Calculated properties

Crystal; Symmetry; System; Theory; Remark; Result
beta-Ga2O3; C2/m; Li on Ga's site next to Zr on Ga's site, charge 0, spin 1/2, on the Ga site with 4 O at a mean 1.84 Å and the Ga site with 6 O at a mean 2.00 Å, about C1 symmetry, nucleus: Ga with 4 O at 1.83 to 1.86 Å, 3.28 Å from the atom with the most spin; r2SCAN on HSE06 geometries; the sign means little, as η is near 1; ⁶⁹Ga nuclear quadrupole coupling eQV_zz/h 15.8 MHz
wurtzite GaN; -; point defect Sr_Ga, charge 0, spin 1/2, about Cs symmetry, nucleus: Ga with 4 N at 1.93 to 1.95 Å, 3.29 Å from the atom with the most spin; DD-PBE0 on HSE06 geometries; -; "⁶⁹Ga nuclear quadrupole coupling eQV_zz/h -4.39 MHz; atomic spin population (Voronoi partitioning) -0.002 electrons"